{"compound": "BiSbTe₃", "system": "2D sheet, parallel-stacked bilayer with Te directly above non-interfacial Te", "method": "PBEsol+D3(BJ)", "remark": "doubtful", "ionization energy [eV]": 4.8}
{"compound": "MoTe₂", "system": "2D sheet, bilayer, 180° twist, Te on top of Mo", "method": "rev-vdW-DF2", "ionization energy [eV]": 5.0}
{"compound": "WS₂", "system": "2D sheet", "method": "r2SCAN+rVV10", "ionization energy [eV]": 5.9}
{"compound": "InTe", "system": "2D sheet", "method": "HSE06@PBE", "ionization energy [eV]": 5.8}
{"compound": "WSSe", "system": "2D sheet, bilayer, parallel stacking, S over W", "method": "r2SCAN+rVV10", "remark": "doubtful", "ionization energy [eV]": 4.6}
{"compound": "SiSSe", "system": "2D sheet, bilayer, 180° twist, Se on top of Si", "method": "LDA+SOC", "remark": "doubtful", "ionization energy [eV]": 6.0}
{"compound": "HgGeSe₂", "system": "2D sheet, 2L, θ = 180°, Se atop Se", "method": "rev-vdW-DF2", "remark": "doubtful", "ionization energy [eV]": 5.6}
{"compound": "MoSeTe", "system": "sheet, two layers, turned 180°, Se over Te", "method": "DFT (PBEsol)", "remark": "doubtful", "ionization energy [eV]": 4.3}
{"compound": "ordered InSe₀.₅S₀.₅", "system": "2D sheet, two stacked monolayers, same orientation, selenium over hollow sites", "method": "DFT-LDA", "remark": "doubtful", "ionization energy [eV]": 6.2}
{"compound": "ordered In₀.₅Ga₀.₅Se", "system": "2D sheet, bilayer, 180° twist, Se above a hollow site", "method": "PBE+D3(BJ)", "remark": "doubtful", "ionization energy [eV]": 5.3}
{"compound": "CdInAlS4", "system": "sheet, two layers, turned 180°, S over a deeper S", "method": "r2SCAN+rVV10", "remark": "doubtful", "ionization energy [eV]": 5.3}
{"compound": "Sb₂Se₂Te", "system": "2D sheet, bilayer, 180° twist, Se on top of Sb", "method": "HSE06 hybrid DFT", "remark": "doubtful", "ionization energy [eV]": 4.7}
{"compound": "WSeTe", "system": "2D sheet", "method": "rVV10", "remark": "doubtful", "ionization energy [eV]": 5.4}
{"compound": "PtO₂", "system": "2D sheet, parallel-stacked bilayer with O directly above non-interfacial O", "method": "vdW-DF-C09", "ionization energy [eV]": 7.1}
{"compound": "ZrS₂", "system": "2D sheet, bilayer, parallel stacking, S over Zr", "method": "HSE06 hybrid DFT", "ionization energy [eV]": 7.0}
{"compound": "BN", "system": "2D sheet", "method": "rev-vdW-DF2", "ionization energy [eV]": 6.0}